## HfO₂ (011) surface (monoclinic, bulk space group P21/c), with water at a chemical potential of -1.5 eV from a free molecule's energy at 0 K, lowest termination found
r2SCAN+rVV10 results
remark: this method missed its lab check
surface energy: 1.57 J/m²